- glassy InGaZnO4, O atom (bonded to 2 In, 1 Ga and 1 Zn; 2.92 Å from the defect) at an O vacancy holding one H (charge +1; as H on metal; the missing O was bonded to 3 In and 1 Ga; nearest metals In at 2.2 Å, Ga at 2.3 Å, In at 2.3 Å, In at 2.7 Å and Ga at 3.6 Å): HSE06 on r2SCAN geometries (remark: such values missed their lab check; a learned potential made the glass) ¹⁷O quadrupolar coupling constant C_Q -3.65 MHz